| crystal | symmetry | system | functional | remark | result |
|---|---|---|---|---|---|
| ordered Mg2.5Cd2.5Y | Pmmm, no. 47 | 1 + 1 superlattice | PET-OMat-S (machine-learned potential) | - | volume 23.5 Å³/atom |
| SiGeS4 | I-4 | 1 + 1 superlattice | rSCAN | - | electron effective mass 0.91 m_e |
| ordered Pd2Te0.5S0.5 | P-3m1, no. 164 | 2 + 2 superlattice | PET-MAD-S 1.6 (machine-learned potential) | - | bulk modulus 129 GPa |
| Zr3AlC | Pm-3m | - | DFT (PBEsol) | - | volume 18.0 Å³/atom |
| MnFeNi4Si2 | P4/mmm, no. 123 | - | HSE06 hybrid DFT | - | density of states within about 0.4 eV of the Fermi level 0.181 states/eV per atom; spin polarisation near the Fermi level 37.21 %; largest spin moment on one atom 3.846 μB |
| TaTeS3 | Ama2, no. 40 | - | HSE12 | - | density of states within about 0.4 eV of the Fermi level 0.166 states/eV per atom |
| B2 VRu | Pm-3m, no. 221 | - | DFT-LDA | - | formation energy -0.19 eV/atom |
| HfMoTa2O8 | P2/m, no. 10 | 1 + 1 superlattice | DFT-LDA | doubtful: it includes the strain energy of another functional's geometry | formation energy -2.88 eV/atom |
| TiAg | Pmma, no. 51 | - | v2-sregTM | - | magnetic moment 0.58 μB/atom |
| lanthanum sulfide | P2_1/m, no. 11 | - | QSGW | - | median energy of the optical transitions 6.729 eV |
| NbCoGe | Pnma, no. 62 | - | MACE-MPA-0 (machine-learned potential) | - | volume 14.3 Å³/atom |
| Ti8CoIr | P2_1/m, no. 11 | 2 + 2 superlattice | r2SCAN meta-GGA | - | density of states within about 0.4 eV of the Fermi level 1.179 states/eV per atom |